We ran PET-MAD-S 1.6 (machine-learned potential) on ordered Ba0.5Sr0.5In3 (space group Fm-3m) and found that its speed of sound (longitudinal, polycrystalline) is 3.038 km s⁻¹, its aggregate shear-wave velocity VS is 1.770 km s⁻¹ and its Debye temperature from elastic constants is 189.1 K. We ran PET-MAD-S 1.6 (machine-learned potential) on SiZr5N6 (space group C2/m) and found that its modulus of rigidity (Hill average) is 132.9 GPa, its VRH-averaged elastic modulus E is 330.4 GPa, its polycrystalline Poisson's ratio ν (Hill average) is 0.243, its speed of sound (longitudinal, polycrystalline) is 7.556 km s⁻¹, its aggregate shear-wave velocity VS is 4.400 km s⁻¹ and its Debye temperature from elastic constants is 644.6 K. We ran r²SCAN+rVV10 on SnAl2HfO6 (space group P4/mmm) (remark: without LO-TO splitting) and found that its highest-frequency Γ mode without LO–TO splitting is 859 cm⁻¹. We ran PBEsol on ScCuOTe (space group Pmm2) (+3% (001) biaxial strain, out-of-plane dimension fixed) (remark: without LO-TO splitting) and found that its highest-frequency Γ mode without LO–TO splitting is 286 cm⁻¹. When K2TaNbO6 (space group Pm) is calculated with PBEsol, the E_f is -2.70 eV atom⁻¹. When TaAl (space group Cmmm) (cell parameters taken from WAl) is calculated with r2SCAN, the DOS within ~0.2 eV of EF is 0.419 states/eV per atom and the average Fermi velocity is 6.280 10⁵ m/s. We ran optB88-vdW on NbC (space group R3m) and found that its DOS within ~0.2 eV of EF is 0.453 states/eV per atom and its average Fermi velocity is 2.936 10⁵ m/s. We ran r2SCAN on AuAg2Pd2 (space group Aea2) (remark: doubtful: it includes the strain energy of another functional's geometry) and found that its E_f is 0.07 eV atom⁻¹. We ran RPBE on Cd3BeS2Se2 (space group P3m1) (remark: doubtful) and found that its softest optical mode frequency at q = 0 (negative if unstable) is 31.91 cm⁻¹. We ran PBEsol+D3 on In5GaSe5S (space group P3m1) ([1-100] axis strained uniaxially by +1.5%) and found that its atomic volume is 26.8 A^3/atom. When ZrTi3MoN5 (space group R3m) ((0001) biaxial strain, ε = -2.4%) is calculated with PBEsol, the atomic volume is 9.6 A^3/atom. When ordered Ge0.25Si0.75 (space group P3m1) (+3% (0001) biaxial strain, out-of-plane dimension fixed) is calculated with GFN1-xTB (tight binding), the calculated direct gap Eg,dir is 0.539 eV.